Computed values

crystal  symmetry  system  method  remark  result
Zr2MoO6  C2/m  -  PBEsol+DMFT  -  max. long-lived d moment (PM state) 1.743 μ_B; highest instantaneous on-site magnetic moment of the d electrons 2.164 μ_B
calcium titanate-type Al2MgO4  -  Co_Al, 1 out of 20  PBEsol+DMFT  -  max. long-lived d moment (PM state) 3.692 μ_B; highest instantaneous on-site magnetic moment of the d electrons 3.725 μ_B
SnMn2MgO6  R3, no. 146  S_O (site 1 of 2), 1 out of 24  PBEsol+DMFT  -  max. long-lived d moment (PM state) 4.818 μ_B; highest instantaneous on-site magnetic moment of the d electrons 4.836 μ_B
Rh2NiAl4  R-3m  -  PBEsol+DMFT  -  max. long-lived d moment (PM state) 0.023 μ_B; highest instantaneous on-site magnetic moment of the d electrons 1.077 μ_B; quasiparticle mass enhancement 1/Z 1.080
InMnF3  Ama2  (100) surface, 8.1 Å film  PBEsol+DMFT  not the ground state  max. long-lived d moment (PM state) 4.901 μ_B; highest instantaneous on-site magnetic moment of the d electrons 4.911 μ_B
Ir3Co  -  (100) film, about 8 Å thick, with Fe for the outermost Co  PBEsol+DMFT  -  max. long-lived d moment (PM state) 2.552 μ_B; highest instantaneous on-site magnetic moment of the d electrons 2.790 μ_B
InZnTi4O2  P-6m2, no. 187  -  PBEsol+DMFT  -  max. long-lived d moment (PM state) 0.233 μ_B; highest instantaneous on-site magnetic moment of the d electrons 1.641 μ_B
Co4NbTa  P-6m2, no. 187  neutral V_Co (site 3 of 3), 36-atom simulation cell  PBEsol+DMFT  -  max. long-lived d moment (PM state) 0.442 μ_B; highest instantaneous on-site magnetic moment of the d electrons 1.763 μ_B
(0 1 0)-oriented double perovskite NiMnIn2O6 surface  -  thickness t = 8.0 Å  PBEsol+DMFT  -  max. long-lived d moment (PM state) 2.966 μ_B; highest instantaneous on-site magnetic moment of the d electrons 3.151 μ_B
Fe2CuInSe4  I-42m, no. 121  Hg_In, 1 out of 4  PBEsol+DMFT  -  max. long-lived d moment (PM state) 3.846 μ_B; highest instantaneous on-site magnetic moment of the d electrons 3.883 μ_B
(10-10)-oriented SnMn3 surface  P63/mmc, no. 194  thickness t = 13.9 Å  PBEsol+DMFT  -  max. long-lived d moment (PM state) 2.692 μ_B; highest instantaneous on-site magnetic moment of the d electrons 3.106 μ_B
(1 0 0)-oriented Co3Mo2Si4 surface  Imm2, no. 44  thickness t = 7.7 Å  PBEsol+DMFT  -  max. long-lived d moment (PM state) 0.257 μ_B; highest instantaneous on-site magnetic moment of the d electrons 1.840 μ_B; quasiparticle mass enhancement 1/Z 1.211
Cs3RhF6  R-3  -  PBEsol+DMFT  -  max. long-lived d moment (PM state) 0.028 μ_B; highest instantaneous on-site magnetic moment of the d electrons 0.794 μ_B
NiCr2Te4  I41/amd  neutral Cr-on-Ni antisite, 28-atom cell  PBEsol+DMFT  -  max. long-lived d moment (PM state) 4.236 μ_B; highest instantaneous on-site magnetic moment of the d electrons 4.337 μ_B
(1 0 0)-oriented CoRh2Mo surface  I4/mmm, no. 139  thickness t = 3.8 Å  PBEsol+DMFT  -  max. long-lived d moment (PM state) 1.309 μ_B; highest instantaneous on-site magnetic moment of the d electrons 1.859 μ_B; quasiparticle mass enhancement 1/Z 2.834
PdPtFe4  P2/m, no. 10  -  PBEsol+DMFT  -  max. long-lived d moment (PM state) 2.232 μ_B; highest instantaneous on-site magnetic moment of the d electrons 2.619 μ_B
double perovskite RhLa2MgO6  -  -  PBEsol+DMFT  -  max. long-lived d moment (PM state) 0.776 μ_B; highest instantaneous on-site magnetic moment of the d electrons 1.395 μ_B
Fe7Ir  P4/mmm  -  PBEsol+DMFT  -  max. long-lived d moment (PM state) 2.199 μ_B; highest instantaneous on-site magnetic moment of the d electrons 2.567 μ_B
stannite CdCu2SiTe4  -  Cr_Cd, 1 out of 4  PBEsol+DMFT  -  max. long-lived d moment (PM state) 4.613 μ_B; highest instantaneous on-site magnetic moment of the d electrons 4.660 μ_B
Cu3FeSe4  P-43m  neutral Se vacancy, 32-atom cell  PBEsol+DMFT  -  max. long-lived d moment (PM state) 2.769 μ_B; highest instantaneous on-site magnetic moment of the d electrons 2.922 μ_B
BaMnS2O8  R-3  neutral O vacancy (4-fold site), 36-atom cell  PBEsol+DMFT  -  max. long-lived d moment (PM state) 4.881 μ_B; highest instantaneous on-site magnetic moment of the d electrons 4.893 μ_B
V2WTaSe8  Imm2, no. 44  Sc_V, 1 out of 4  PBEsol+DMFT  -  max. long-lived d moment (PM state) 0.616 μ_B; highest instantaneous on-site magnetic moment of the d electrons 1.868 μ_B
WNbTa4  P4/mmm, no. 123  -  PBEsol+DMFT  -  max. long-lived d moment (PM state) 0.108 μ_B; highest instantaneous on-site magnetic moment of the d electrons 1.728 μ_B; quasiparticle mass enhancement 1/Z 1.020
V4AgTe8  I-4m2  neutral Ag-on-Te antisite (4-fold site), 26-atom cell  PBEsol+DMFT  -  max. long-lived d moment (PM state) 1.788 μ_B; highest instantaneous on-site magnetic moment of the d electrons 2.465 μ_B